We ran r2SCAN+D3(BJ) on TiVIr6 (space group P-6m2) (at 5 GPa) and found that its density of states within about 0.2 eV of the Fermi level is 0.508 states/eV per atom.
We ran PBEsol on Cr$_{4}$Mn$_{2}$CAs (space group P-3m1, no. 164) and found that its density of states within about 0.2 eV of the Fermi level is 1.053 states/eV per atom, its shear modulus (Hill average) is 51.08 GPa, its Young's modulus (Hill average) is 141.9 GPa, its elastic constant C11 is 278.8 GPa, its elastic constant C12 is 160.3 GPa and its elastic constant C13 is 163.3 GPa.